formula	symmetry	system	theory	remark	result
Pt3Ti	Pm-3m	cleavage on the (111) plane, L12 structure, cut between atomic planes 2.26 Å apart, with Pt and Ti outermost on both sides	r2SCAN+rVV10 on r2SCAN geometries	not checked against measurements	ideal work of separation to form two surfaces relaxed with (1×1) periodicity 4.40 J/m2; ideal work of separation W$_{sep}$ to create two unrelaxed surfaces 4.72 J/m2; ideal cleavage strength (rigid separation, estimated at the opening where the r2SCAN stress peaks) 32.8 GPa
Sc	P63/mmc	cleavage on the (10-10) plane, cut between atomic planes 1.92 Å apart	RPBE on rescaled r2SCAN geometries	not checked against measurements	ideal work of separation to form two surfaces relaxed with (1×1) periodicity 2.22 J/m2; ideal work of separation W$_{sep}$ to create two unrelaxed surfaces 2.31 J/m2; ideal cleavage strength (rigid separation, estimated at the opening where the r2SCAN stress peaks) 10.4 GPa
cubic indium antimonide	F$\bar{4}$3m	(111) cleavage, with a stepped cut in a cell of 9.27 × 9.27 Å at 60°	r2SCAN+rVV10 on r2SCAN geometries	not checked against measurements; may depend on the slab's thickness	relaxed cleavage energy (sum over both faces, most stable structure found in r2SCAN) 1.241 J/m2
cubic cobalt aluminide	Pm$\bar{3}$m	(211) cleavage, with a stepped cut in a cell of 4.88 × 7.98 Å	r2SCAN	not checked against measurements	relaxed cleavage energy (sum over both faces, most stable structure found in r2SCAN) 5.72 J/m2